First-principles data

Calculations on KBiTe₂ (R3m) with r2SCAN (remark: without LO-TO splitting) yield a highest zone-center phonon of 132 cm-1.
Calculations on Sc₃AlN (P6₃/mmc) with PBEsol yield a volume of 17.3 Å³/atom.
With HSE06, we obtain for rock-salt TiN (Fm-3m) (+3.6% shear strain between [001] and [110]) a density of states within about 0.2 eV of the Fermi level of 0.328 states/eV per atom and a mean Fermi velocity of 9.005 10⁵ m/s.
With optB88-vdW, we obtain for Ag₂HgSnS₂TeSe (Cm) a formation energy of -0.22 eV/atom.